DFT results

[LDA] Ni6Cu2AgIn3 (P-6m2) (remark: doubtful: it includes the strain energy of another functional's geometry): enthalpy of formation = 0.17 eV/atom
[r²SCAN+rVV10] SiGe5N8 (I-4, No. 82) (remark: doubtful: it includes the strain energy of another functional's geometry): enthalpy of formation = -0.37 eV/atom